First-principles data

F2 on Ru(0001) with every fcc hollow filled by H, coverage 0.99 per nm², reacted: split into HF (with H from the surface, unbound) and F (on Ru), 1 F-F bond opened by r2SCAN+rVV10 → net Bader charge of the original adsorbate species -1.46 e, change in surface work function due to the adsorbate 0.67 eV